Simulation summary

## wurtzite AlAs (P63mc, #186), neutral antisite Al on the As sublattice, supercell size: 72 atoms
r2SCAN results
mean outward NN displacement Δr around the defect: 0.102 Å
greatest distance moved by any host atom: 0.123 Å

## TiSnS3Se (P3m1, #156), neutral Ti vacancy defect, supercell size: 24 atoms
PBE+D3(BJ) results
mean outward NN displacement Δr around the defect: 0.027 Å
greatest distance moved by any host atom: 0.138 Å

## willemite-II Si3N4 (I-43d, #220), neutral antisite Si on the N sublattice, supercell size: 28 atoms
PBEsol results
mean outward NN displacement Δr around the defect: 0.327 Å
greatest distance moved by any host atom: 0.328 Å

## H5As3O10 (P-1), neutral O vacancy (site 2 of 5), 36-atom cell
r2SCAN+D3(BJ) results
mean outward NN displacement Δr around the defect: -0.951 Å
greatest distance moved by any host atom: 0.969 Å

## Ga3AlO6 (Cm, #8), neutral O vacancy defect (site 2 of 6), supercell size: 30 atoms
PBEsol results
mean outward NN displacement Δr around the defect: -0.086 Å
greatest distance moved by any host atom: 0.247 Å

## PbSiC2 (P3m1, #156), neutral Si vacancy defect (site 2 of 3), supercell size: 36 atoms
PBEsol results
mean outward NN displacement Δr around the defect: 0.408 Å
greatest distance moved by any host atom: 0.641 Å

## Co3NiSi8 (Pm-3m), neutral Co vacancy, 24-atom cell
PBE results
mean outward NN displacement Δr around the defect: -0.035 Å
greatest distance moved by any host atom: 0.036 Å

## In3GaO6 (R3), neutral In vacancy (site 3 of 3), 40-atom cell
PBE results
mean outward NN displacement Δr around the defect: 0.181 Å
greatest distance moved by any host atom: 0.364 Å

## PtSTe (P-3m1, #164), neutral Pt vacancy defect (next to 6 Te), supercell size: 24 atoms
r2SCAN+D3(BJ) results
mean outward NN displacement Δr around the defect: -0.098 Å
greatest distance moved by any host atom: 0.705 Å

## Pd3Cu (I4/mmm), neutral Cu vacancy, 32-atom cell
PBEsol results
mean outward NN displacement Δr around the defect: -0.020 Å
greatest distance moved by any host atom: 0.024 Å

## Li2TaNbO6 (R3, #146), neutral Li vacancy defect (site 1 of 2), supercell size: 40 atoms
PBEsol results
mean outward NN displacement Δr around the defect: 0.104 Å
greatest distance moved by any host atom: 0.129 Å

## Pb2SSe (P2/m, #10), neutral Pb vacancy defect (site 2 of 4), supercell size: 24 atoms
PBEsol results
mean outward NN displacement Δr around the defect: 0.105 Å
greatest distance moved by any host atom: 0.173 Å